Simulation summary

With HSE06+D3(BJ), we obtain for BiSb3S4Se2 [Cm, monoclinic] a V/N of 24.4 A^3/atom.